Simulation summary

ωB97M-V//r2SCAN+rVV10 gives adsorption structure of HBr on bare, non-hydroxylated α-Al2O3(1-102) (0.82 intact molecules per nm²) (remark: not checked against measurements; at best metastable, as a reacted form is lower in r2SCAN+rVV10) an adsorption energy (negative if bound) of -0.59 eV.
HISS predicts that N on O's site with added F near the interface of amorphous SiO2 on amorphous InGaZnO4 (1.3 Å into the amorphous InGaZnO4 from interface 1) (remark: one site in one model; a metastable level in HSE06; the glass itself may hold the carrier; includes a wider rearrangement of the stack; an unsure charge correction; its depth differs with its charge; the same calculation in HSE06 missed its lab check) has a transition level above valence band of amorphous InGaZnO4 (+5/+4) of 0.58 eV, a transition level above valence band of amorphous InGaZnO4 (+4/+3) of 2.74 eV and a transition level above valence band of amorphous InGaZnO4 (+2/+1) of 3.05 eV.
DFT (LDA) predicts that Be/Hf co-substituted wurtzite GaN with cation-site fractions of 8.33% Be and 8.33% Hf (zero external stress, random alloy modelled by one Ga40Be4Hf4N48 SQS) (remark: the same calculation in r2SCAN+rVV10 missed its lab check) has an optical permittivity perpendicular to c of 5.89 and an optical permittivity along c of 6.12.
RPBE//r2SCAN+rVV10 predicts that the etch step (*Si)(*SiF)2SiF + HCl(g) → (*Si)(*SiF)SiClF + *SiHF (HCl breaking the Si-Si chain bond) on Si(110) with a single fluorine atom chemisorbed on each first-layer silicon atom (supercell cross-section 1.25 nm²) (remark: not checked against measurements) has an adsorption energy before reaction (negative if bound) of 0.14 eV and a reaction energy (from the separated reactants to the product) of 0.97 eV.
HSE06 on r2SCAN geometries predicts that a Ga atom (with a share of the trapped electrons; neighbours O at 1.94, 1.98, 2.07 and 2.25 Å; nearest metal Zn at 2.53 Å; 1.91 Å from the defect) at an O vacancy holding one H (charge -1; as H on metal; the missing O was bonded to 1 In, 1 Ga and 2 Zn; nearest metals Zn at 1.3 Å, Ga at 1.9 Å, Zn at 1.9 Å, In at 2.6 Å and Ga at 3.2 Å) in InGaZnO4 (amorphous, quench rate = 3 K/ps) (remark: such values missed their lab check; a learned potential made the glass; it may ionize in a larger cell; metals trap two of the electrons, and in HSE06 such forms are almost never as stable as charge +1) has a quadrupole coupling C_Q of ⁷¹Ga of -19.6 MHz and a field-gradient asymmetry η of 0.51.
HSE06 on r2SCAN geometries gives an O atom (bonded to 1 In and 3 Ga; 3.44 Å from the defect) at an O vacancy (charge 0; the missing O was bonded to 1 In and 2 Ga; nearest metals Ga at 1.6 Å, In at 1.7 Å, Ga at 1.9 Å, Ga at 3.0 Å and Ga at 3.4 Å) in amorphous In-Ga-O with In:Ga = 1:2 (remark: such values missed their lab check; a learned potential made the glass) a quadrupole coupling C_Q of ¹⁷O of 2.17 MHz.
rev-vdW-DF2 gives Al(CH3)F adsorbed on Al-terminated Ni2Al3(10-11) a shortest bond from adsorbate Al to surface Al of 2.69 Å, a shortest bond from adsorbate F to surface Al of 1.84 Å, a Al-C bond length within the adsorbate of 1.96 Å, a C-H bond length within the adsorbate of 1.10 Å and a Al-F bond length within the adsorbate of 1.90 Å.
ωB97M-V/SMD//B3LYP-D4 with no outer waters gives [Cu(C7H6N2)(H2O)5]2+ in water (octahedral, doublet, ligand bound by 1 ring N, protonated at ring N; ligand, in any protonation state: benzimidazole) an intrinsic atomic orbital charge on Cu of 1.44 e, an intrinsic atomic orbital charge on the benzimidazole ligand of 0.19 e, a mean intrinsic atomic orbital charge per water ligand of 0.07 e, an intrinsic atomic orbital charge on the most positive H of 0.440 e and a spin population on Cu of 0.79.
HSE06-D3//r2SCAN+rVV10 predicts that BCl3 adsorbed on GaAs(100)-(2×2), ending in As dimers with one H each (coverage 0.78 per nm², intact) (remark: not checked against measurements) has an adsorption energy (negative if bound) of -0.97 eV.
r2SCAN + defect scattering theory gives F at a vacancy of Ni near Ni on Al's site in nickel monoaluminide (NiAl) (Pm-3m, cubic) (remark: not checked against measurements; another form has nearly the same energy) a residual resistivity in the dilute limit of 14.5 μΩ cm per at.%.
LAK on r2SCAN geometries predicts that an O atom (bonded to 2 In and 1 Zn at 1.92 to 2.21 Å) in non-crystalline In–Ga–Zn oxide with [In]:[Ga]:[Zn] = 2:1:2 (sample 5, generated by quenching, no defect introduced) (remark: such values missed their lab check; a learned potential made the glass) has a quadrupole coupling C_Q of ¹⁷O of 2.10 MHz.
PBEsol on HSE06 geometries gives Hf on La's site next to a vacancy of O in hexagonal La2O3 (P-3m1) (charge -3, spin 1, on the O site with 4 La at a mean 2.39 Å, about Cs symmetry, nucleus: O with 1 Hf at 2.04 Å and 4 La at 2.36 to 3.16 Å, 4.58 Å from the atom with the most spin, mean of 2 alike) (remark: the ground state is unsure) an isotropic ¹⁷O hyperfine coupling a of 0.03 MHz, an axial ¹⁷O hyperfine coupling b (A∥ = a + 2b) of -0.96 MHz, a quadrupole coupling eQVzz/h of ¹⁷O of -2.12 MHz and a net spin on the atom (in its Voronoi cell) of 0.038 electrons.
DD-r2SCAN gives a Zn-on-Al substitution complexed with a C-on-N substitution in w-aluminium nitride (lowest-energy configuration for each charge state) (remark: the spin is unsure; not checked against measurements) a relaxation volume (charge 0) of 7.1 Å³, a slope of the formation energy with tensile biaxial strain in the (001) plane (charge 0) of -235 meV/% and a slope of the formation energy with tensile strain under uniaxial stress along [100] (charge 0) of -84 meV/%.
HSE06-D3//r2SCAN+rVV10 gives Zr(NEtMe)4 adsorbed on bare GaN(10-10) (coverage 0.55 per nm², intact) (remark: not checked against measurements; partly dissociated, with a bond stretched by over 18%) an adsorption energy (negative if bound) of -5.01 eV.
DFT-r2SCAN predicts that a C-on-Si substitution complexed with an Al-on-Si substitution in beta-trisilicon tetranitride (P63/m, hexagonal) (N↑ − N↓ equivalent to 2 μB at q = +1 and 1 μB at q = 0) (remark: the same atoms are lower as another defect; one charge would lose its carrier to a band; such values missed their lab check) has an effective phonon energy (charge +1, along the +1/0 configuration coordinate) of 41 meV, a relaxation energy (charge 0, from the geometry of charge +1) of 0.73 eV, a Huang Rhys factor (charge 0, from the geometry of charge +1) of 12, an effective phonon energy (charge 0, along the +1/0 configuration coordinate) of 50 meV and an emission width at 0 K (electron capture at charge +1) of 0.58 eV.
r2SCAN-D4//rev-vdW-DF2 predicts that gaseous Cd2(C12H28NP2Se2)2(Me)2 in the saturated vapor over solid Cd2(C12H28NP2Se2)2(Me)2 (C12H28NP2Se2 has SMILES CC(C)P(=[Se])(N=P([Se-])(C(C)C)C(C)C)C(C)C) (molecular crystal, space group P-1, 1 formula unit per primitive cell) (remark: the same calculation in rev-vdW-DF2 missed its lab check on differences between like compounds; melting and decomposition are ignored; this method overstates metal-organics' vapor pressures, on average over tenfold) has a mole fraction (at the temperature where the vapor pressure is 1 Torr) of 4.3e-07.